Calculated properties

Task: estimate the r2SCAN result for Ru in Fm$\bar{3}$m (pure shear stress on the (111) plane in the [11$\bar{2}$] direction) (remark: past the first instability in r2SCAN).
Answer: change in volume when sheared to 10.5% strain 0.4 %, change in volume when sheared to 14% strain 0.8 %, change in volume when sheared to 17.5% strain 1.2 %, change in volume when sheared to 21% strain 1.6 % and change in volume when sheared to 24.5% strain 2.0 %

Task: estimate the r2SCAN result for WC in P$\bar{6}$m2 (WC-type crystal, [2$\bar{1}$$\bar{1}$3] tensile test, cell otherwise free to relax) (remark: past the first instability in r2SCAN).
Answer: dilatation at 15% applied strain in tension 9.0 %, dilatation at 17.5% applied strain in tension 10.3 % and dilatation at 20% applied strain in tension 11.4 %